First-principles data

one H trapped in an O vacancy in amorphous SnO₂, charge +1, with H bonded to Sn at 1.79 Å, and 2.56 Å from the nearest O | DFT-r2SCAN (remark: a learned potential made the glass; this method's wavenumbers just missed their lab check) | largest harmonic wavenumber of the hydrogen vibrations: 1530 cm^-1 | Bader charge of H: -0.43 e
O vacancy filled by one H in amorphous In-W-Zn oxide, In:W:Zn atomic ratio 3:1:2, charge -1, with H bonded to In at 1.82 Å, In at 2.06 Å, and 2.84 Å from the nearest O | DFT-r2SCAN (remark: a learned potential made the glass; this method's wavenumbers just missed their lab check) | largest harmonic wavenumber of the hydrogen vibrations: 1527 cm^-1 | Bader charge of H: -0.44 e